First-principles data

With HSE06, we obtain for O on N's site next to S on N's site in wurtzite AlN (space group P63mc) (in its lowest form at each charge) (remark: not checked against measurements) a lowest principal value of the force dipole tensor at defect charge q = 0 (positive when it dilates the crystal) of 16.9 eV, an intermediate principal elastic dipole component, charge 0 (sign convention: positive = expansive) of 19.4 eV and a largest principal value of the elastic dipole tensor in charge state 0 (positive for lattice expansion) of 30.4 eV.
With r2SCAN, we obtain for a defect pair of an Al-for-Si substitution and a vanadium-for-Si substitution in 4H-SiC (lowest-energy configuration for each charge state) (remark: the pair may not be bound; not checked against measurements) a P_min (q = -2, EF at VBM), lowest principal value of the elastic dipole tensor Pij (P > 0 for expansion) of 12.9 eV, a middle of the three eigenvalues of the elastic dipole P, charge state q = -2, Fermi level pinned at the VBM, P > 0 for expansion of 13.0 eV and a maximum principal elastic dipole, charge -2, EF − E_VBM = 0 (positive for expansion) of 16.2 eV.
With r2SCAN, we obtain for a defect pair of a C-for-O substitution and a C-for-Si substitution in low quartz (SiO2) (lowest-energy configuration for each charge state) (remark: the supercell may bias an open shell's anisotropy; not checked against measurements) a P_min (q = +1, EF at VBM), lowest principal value of the elastic dipole tensor Pij (P > 0 for expansion) of -14.9 eV, a middle of the three eigenvalues of the elastic dipole P, charge state q = +1, Fermi level pinned at the VBM, P > 0 for expansion of -2.7 eV and a maximum principal elastic dipole, charge +1, EF − E_VBM = 0 (positive for expansion) of 7.5 eV.
Calculations on La on Zr's site next to a vacancy of O in ZrSiO4 (space group I41/amd) (in its lowest form at each charge) with HSE06 (remark: not checked against measurements) yield a P_min (q = +1, EF at VBM), lowest principal value of the elastic dipole tensor Pij (P > 0 for expansion) of 15.8 eV, a middle of the three eigenvalues of the elastic dipole P, charge state q = +1, Fermi level pinned at the VBM, P > 0 for expansion of 16.8 eV and a maximum principal elastic dipole, charge +1, EF − E_VBM = 0 (positive for expansion) of 29.6 eV.